First-principles data

| Crystal | Symmetry | Case | Theory | Remark | Result |
|---|---|---|---|---|---|
| GeMnO6Sr2 | P-3m1 | under 6 GPa pressure | PBE+U | not the ground state | magnetization M 0.30 Bohr magnetons per atom |
| lithium bromide | F-43m | - | revPBE | doubtful: it includes the strain energy of another functional's geometry | total energy with respect to the NaCl-type structure -53.02 meV per atom |